First-principles data

tetragonal YScNb2O8 (I-4) | GGA-PBEsol | static dielectric constant 30.6
tetragonal LaMnCoP2 (I-4m2), in the SrMnCoP2 lattice | PET-OMat-S (machine-learned potential) | lowest optical phonon at the zone centre (negative if imaginary) 91.72 cm⁻¹
triclinic Sn3STe2Se3 (P1) | HSE06+D3(BJ) | formation energy -0.36 eV per atom
tetragonal ScNb2Ru3 (P4/mmm) | r²SCAN | formation energy -0.48 eV per atom
Pd2Au (Immm) | PET-OMAD-S (machine-learned potential) | energy relative to the I4/mmm structure -14.01 meV/atom
ferroelectric orthorhombic hafnia, external pressure of 10 GPa | HSE06+BSE | refractive index at 589 nm with excitons 2.255; vs experimental value: HfO2 (phase not stated) at ambient pressure: refractive index 1.95 (infrared)
monoclinic InGa3As3Sb (Pm) | DFT-LDA | computed band gap 0.00 eV
GaAlNAs (R3m) | GGA-PBEsol | lattice constant a 3.540 Å | lattice constant c 35.96 Å | density 4.740 g/cm³ | mean distance to the nearest neighbour 2.072 Å